DFT results

Compound	Symmetry	Case	Functional	Remark	Result
a-In-Ga-O (cation ratio In:Ga = 1:1)	-	O atom (neighbours Ga at 1.93 Å (which has 3 O), Ga at 1.93 Å (6 O), In at 2.19 Å (6 O); 3.29 Å from the defect) at an O vacancy with one H 3.2 Å away (charge -1; as H on metal; the missing O was bonded to 3 In and 1 Ga; the metals nearest to the vacant site are Ga at 1.7 Å, In at 1.8 Å, In at 2.5 Å, Ga at 3.6 Å and Ga at 3.7 Å)	HSE06 ΔSCF on r2SCAN geometries	not checked against measurements; a learned potential made the glass; metals trap two of the electrons, and in HSE06 such forms are almost never as stable as charge +1; without the cell's charged background, about 0.2 eV higher per unit of positive charge	ΔEB(O 1s) with respect to the pristine-film O average -0.69 eV
amorphous In-Ga-Zn oxide (In:Ga:Zn = 1:4:1)	-	O atom (of a hydroxyl; neighbours Ga at 1.87 Å (which has 5 O), Ga at 1.98 Å (5 O); H at 0.964 Å; 0.96 Å from the defect) at interstitial H (charge +1; as a hydroxyl; nearest metals Ga at 2.5 Å, Ga at 2.5 Å, Ga at 2.8 Å, Ga at 2.8 Å and In at 3.0 Å)	HSE06 ΔSCF on r2SCAN geometries	a learned potential made the glass; without the cell's charged background, about 0.2 eV higher per unit of positive charge	ΔEB(O 1s) with respect to the pristine-film O average 1.42 eV
amorphous phase of In-Ga-Zn-O with 1:3:6 cation stoichiometry	-	O atom (neighbours Ga at 1.90 Å (which has 4 O), Zn at 1.97 Å (4 O), Zn at 2.02 Å (4 O), Zn at 2.09 Å (4 O); 1.88 Å from the defect) at an O vacancy (charge +2; the missing O was bonded to 1 Ga and 2 Zn; nearest metals Zn at 1.8 Å, Ga at 2.4 Å, Zn at 2.5 Å, Zn at 2.7 Å and Ga at 2.8 Å)	HSE06 ΔSCF on r2SCAN geometries	not checked against measurements; a learned potential made the glass; includes a lasting rearrangement of the glass; without the cell's charged background, about 0.2 eV higher per unit of positive charge	ΔEB(O 1s) with respect to the pristine-film O average 1.10 eV
Al₂O₃ (amorphous) on Ga₂O₃(2̄01) (β phase)	-	O atom (bonded to 3 Ga at 1.83 to 1.93 Å; 5.0 Å from the defect's centre; 5.7 Å into the β-Ga2O3 from the interface) at an O vacancy with added 2 H (charge +2; 2.4 Å into the β-Ga2O3 from the interface) in a stack	r2SCAN ΔSCF on HSE06 geometries	atoms' shifts narrowly missed their lab check; one small model of the interface; the glass has partly ordered	O 1s core-level shift relative to the mean line in defect-free β-Ga₂O₃ 0.71 eV
HfO₂/SiO₂ on (001) Si₀.₇₅Ge₀.₂₅ coherently strained to silicon	-	O atom (bonded to 2 Si at 1.61 to 1.63 Å with an angle of 159°; 2.3 Å from the defect's centre; 0.1 Å into the Si0.75Ge0.25 from the Si0.75Ge0.25/SiO2 interface at the channel's lower face) at a Si dangling bond (backed by two Ge and one O) with added S (charge 0; spin moment 1 μB; 0.8 Å into the amorphous SiO2 from the Si0.75Ge0.25/SiO2 interface at the channel's lower face) in a stack	HSE06 ΔSCF	atoms' shifts narrowly missed their lab check; one small model of the interface; the alloy is an ordered stand-in; the mean of any spin-split line	defect-induced shift in the O 1s binding energy of the same atom -0.57 eV
4H-SiC substrate with its polar faces covered by nitrided SiO₂	-	O atom (bonded to 2 Si at 1.61 to 1.62 Å with an angle of 136°; 2.2 Å from the defect's centre; 2.2 Å into the amorphous SiO2 from the interface at the C face (000-1) of 4H-SiC) at an O vacancy (charge 0; 3.4 Å into the amorphous SiO2 from the interface at the C face (000-1) of 4H-SiC) in a stack	HSE06 ΔSCF	atoms' shifts narrowly missed their lab check; one small model of the interface	defect-induced shift in the O 1s binding energy of the same atom 0.03 eV
cubic Sc2O3	Ia-3	F on O's site next to a vacancy of Sc, charge -2, on the Sc site with 6 O at 2.12 Å, atom: O with 3 Sc at 1.97 to 2.08 Å, 2.4 Å from the defect	r2SCAN ΔSCF	such values missed their lab check	O 1s core-electron binding energy shift (ΔCEBE) relative to the pristine lattice -1.20 eV; initial-state component of the oxygen 1s XPS chemical shift, referenced to the defect-free host -1.15 eV; core-hole screening component of the oxygen 1s XPS chemical shift vs. the defect-free crystal -0.05 eV
α-quartz SiO₂	P3₂21	Mg(Si)–Ga(Si) center, charge -1, atom: O with 1 O at 1.52 Å, 1 Ga at 1.97 Å and 1 Mg at 1.98 Å, 2.0 Å from the defect	HSE06 ΔSCF on r2SCAN geometries	such values missed their lab check	O 1s core-electron binding energy shift (ΔCEBE) relative to the pristine lattice 0.27 eV
orthorhombic Hf0.5Zr0.5O2 between W(001) electrodes	-	O atom (bonded to 1 Hf at 2.06 Å, 2 Zr at 2.20 to 2.21 Å and 1 La at 2.59 Å; bonded to the added La; 3.7 Å into the orthorhombic Hf0.5Zr0.5O2 from the electrode's outer plane that the polarization points towards) at La on Hf's site (2.4 Å into the orthorhombic Hf0.5Zr0.5O2 from the electrode's outer plane that the polarization points towards) in a stack	r2SCAN ΔSCF	atoms' shifts narrowly missed their lab check; one small model of the interface; the shift's zero is unsure by a few tenths of an eV	O 1s XPS shift relative to the mean line of pristine orthorhombic-phase Hf₀.₅Zr₀.₅O₂, 3 to 5.5 Å from the metal -0.12 eV
Al(111) (clean surface)	-	O atom (in CO; bonded to C; O-C 1.14 Å) of the adsorbed product of the step Co(C5H5)(CO)* → Co(C5H5)* + CO* (earlier: CoCp(CO)2 dissociates at its bond to CO), coverage 0.91 per nm²	RPBE ΔSCF on r2SCAN+rVV10 geometries	not checked against measurements; the product may have lower forms	ΔEB(O 1s) + Φ(adsorbate-free surface), relative to gaseous (C5H5)Co(CO)2, O bonded to C -2.31 eV
amorphous In-Ga-Zn oxide (In:Ga:Zn = 2:1:2)	-	O atom (neighbours Ga at 1.88 Å (which has 4 O), In at 2.06 Å (4 O), In at 2.23 Å (6 O); 1.68 Å from the defect) at an O vacancy (charge +2; the missing O was bonded to 1 In, 1 Ga and 1 Zn; nearest metals Ga at 1.9 Å, Zn at 2.0 Å, In at 2.6 Å, Ga at 3.3 Å and Ga at 3.3 Å)	LAK ΔSCF on r2SCAN geometries	not checked against measurements; a learned potential made the glass; includes a lasting rearrangement of the glass; without the cell's charged background, about 0.2 eV higher per unit of positive charge	ΔEB(O 1s) with respect to the pristine-film O average 0.26 eV
(111) surface of TiN with a full NH overlayer where the next nitrogen layer would lie	-	O atom (bonded to Ru, and to Ti of the surface; one of 2 alike) of intact adsorbed RuO4, coverage 1.08 per nm²	PBEsol ΔSCF on r2SCAN+rVV10 geometries	not checked against measurements; an idealized termination; a bond of the surface opens	O 1s BE shift (after adding the work function of the surface without adsorbates, reference: O attached to Ru in RuO₄ vapor) -7.02 eV
Al2O3 on GaN(0001)	-	O atom (bonded to 3 Al at 1.73 to 1.86 Å; 3.0 Å from the defect's centre; 2.9 Å into the amorphous Al2O3 from the interface at the Ga face (0001) of GaN) at an O vacancy with added H (charge +1; 0.7 Å into the amorphous Al2O3 from the interface at the Ga face (0001) of GaN) in a stack	r2SCAN ΔSCF on HSE06 geometries	atoms' shifts narrowly missed their lab check; one small model of the interface; the glass has partly ordered	O 1s core-electron binding energy shift (ΔCEBE), zeroed at the interior average of the amorphous Al₂O₃ film without the defect -0.06 eV
m-HfO₂(001) on a-SiO₂	-	O atom (bonded to 2 Si at 1.67 to 1.71 Å and 1 Hf at 2.79 Å; 5.0 Å from the defect's centre; 1.1 Å into the amorphous SiO2 from the interface) at an O vacancy (charge +2; 2.5 Å into the monoclinic HfO2 from the interface) in a stack	r2SCAN ΔSCF on HSE06 geometries	atoms' shifts narrowly missed their lab check; one small model of the interface	defect-induced shift in the O 1s binding energy of the same atom 0.89 eV
amorphous phase of In-Ga-Zn-O with 1:1:4 cation stoichiometry	-	O atom (neighbours Ga at 1.83 Å (which has 4 O), Zn at 1.93 Å (4 O), Zn at 1.94 Å (4 O)), defect-free, quenched sample 5	HSE06 ΔSCF on r2SCAN geometries	not checked against measurements; a learned potential made the glass	ΔEB(O 1s) with respect to the pristine-film O average -0.18 eV
amorphous In-Ga-Zn oxide (In:Ga:Zn = 1:2:1)	-	O atom (neighbours Ga at 1.85 Å (which has 4 O), Ga at 1.86 Å (4 O), Zn at 2.03 Å (4 O); 3.43 Å from the defect) at an O vacancy (charge 0; the missing O was bonded to 1 In, 1 Ga and 1 Zn; nearest metals In at 1.3 Å, Ga at 1.7 Å, Zn at 3.2 Å, In at 3.4 Å and Zn at 3.5 Å)	LAK ΔSCF on r2SCAN geometries	not checked against measurements; a learned potential made the glass; includes a lasting rearrangement of the glass	ΔEB(O 1s) with respect to the pristine-film O average 0.20 eV
a-In-Ga-O (cation ratio In:Ga = 3:1)	-	O atom (neighbours Ga at 1.85 Å (which has 5 O), In at 2.11 Å (6 O), In at 2.21 Å (7 O), In at 2.26 Å (5 O)), defect-free, quenched sample 8	r2SCAN ΔSCF	not checked against measurements; a learned potential made the glass	ΔEB(O 1s) with respect to the pristine-film O average 0.27 eV
amorphous Ga-Zn oxide (Ga:Zn = 1:1)	-	O atom (neighbours Ga at 1.85 Å (which has 4 O), Ga at 1.86 Å (4 O), Zn at 2.10 Å (3 O); 3.36 Å from the defect) at an O vacancy (charge 0; the missing O was bonded to 2 Ga and 1 Zn; nearest metals Ga at 1.6 Å, Zn at 1.7 Å, Ga at 2.8 Å, Zn at 3.0 Å and Ga at 3.2 Å)	LAK ΔSCF on r2SCAN geometries	not checked against measurements; a learned potential made the glass	ΔEB(O 1s) with respect to the pristine-film O average -0.44 eV
clean, distorted cubic TaN(100) surface	-	O atom (bonded to Ru, and to Ta of the surface; one of 4 alike) of intact adsorbed RuO4, coverage 0.65 per nm²	PBEsol ΔSCF on r2SCAN+rVV10 geometries	not checked against measurements; the thin slab distorts; the surface is metastable, as it has a lower form; partly dissociated, with a bond stretched by over 18%; may be in another magnetic state; the slab is probably too thin, so it may be 0.4 eV off; a bond of the surface opens	O 1s BE shift (after adding the work function of the surface without adsorbates, reference: O attached to Ru in RuO₄ vapor) -5.63 eV
beta-Ga₂O₃	-	Li(Ga)–C(O) center, charge +2, on the O site with 3 Ga at 1.84 to 1.94 Å, the O site with 4 Ga at 1.87 to 2.07 Å and the Ga site with 6 O at 1.94 to 2.08 Å, atom: O with 1 C at 1.30 Å, 1 Ga at 2.01 Å and 1 Li at 2.25 Å, part of the defect	HSE06 ΔSCF on r2SCAN geometries	such values missed their lab check	O 1s core-level binding energy shift relative to the average over O sites in the perfect crystal 2.38 eV
a-In-Ga-O (cation ratio In:Ga = 2:1)	-	O atom (of a hydroxyl; neighbours Ga at 2.00 Å (which has 5 O), In at 2.30 Å (6 O), In at 2.50 Å (5 O); H at 0.970 Å; 0.97 Å from the defect) at interstitial H (charge -1; as a hydroxyl; nearest metals Ga at 2.4 Å, In at 2.7 Å, In at 2.8 Å, Ga at 2.8 Å and In at 3.0 Å)	r2SCAN ΔSCF	a learned potential made the glass; it may ionize in a larger cell; metals trap two of the electrons, and in HSE06 such forms are almost never as stable as charge +1; without the cell's charged background, about 0.2 eV higher per unit of positive charge	ΔEB(O 1s) with respect to the pristine-film O average 1.46 eV
amorphous ZrO₂/amorphous Al₂O₃ heterostructure	-	O atom (bonded to 1 Al at 1.96 Å and 2 Zr at 1.99 to 2.13 Å; 2.3 Å from the defect's centre; 0.9 Å into the amorphous ZrO2 from the interface) at an O vacancy (charge 0; 1.1 Å into the amorphous Al2O3 from the interface) in a stack	PBEsol ΔSCF on HSE06 geometries	atoms' shifts narrowly missed their lab check; one small model of the interface	defect-induced shift in the O 1s binding energy of the same atom 0.14 eV; initial-state term of ΔEB(O 1s) relative to the same atom in the defect-free model 0.09 eV; contribution of final-state screening to the oxygen 1s XPS shift compared with the same atom without the defect 0.05 eV
hydroxylated hexagonal La2O3(0001), with 10.0 OH per nm²	-	surface O atom (bonded to H and 2 La, and to Ta of the adsorbate; donating an H bond to O; 0.1 Å above the adsorbate-free surface's top heavy atom) beside the adsorbed product of the step O-H* + Ta(NMe2)5 → O-Ta(NMe2)4* + HNMe2, coverage 0.83 per nm²	HSE06 ΔSCF on r2SCAN+rVV10 geometries	its lab check passed, but had no case like this; one of several forms of this termination; the surface is metastable, as it has a lower form; the substrate's O line converged slowly; the product may have lower forms; a little less sure, as it converged slowly	O 1s chemical shift referenced to the substrate's own O 1s line 2.62 eV
amorphous Ga-Zn oxide (Ga:Zn = 5:1)	-	O atom (of a hydroxyl; neighbours Ga at 1.92 Å (which has 4 O), Ga at 2.17 Å (5 O); H at 0.974 Å; 0.97 Å from the defect) at interstitial H (charge -1; as a hydroxyl; nearest metals Ga at 2.5 Å, Ga at 2.8 Å, Ga at 2.8 Å, Ga at 2.8 Å and Zn at 3.2 Å)	HSE06 ΔSCF on r2SCAN geometries	a learned potential made the glass; metals trap two of the electrons; without the cell's charged background, about 0.2 eV higher per unit of positive charge	ΔEB(O 1s) with respect to the pristine-film O average 0.99 eV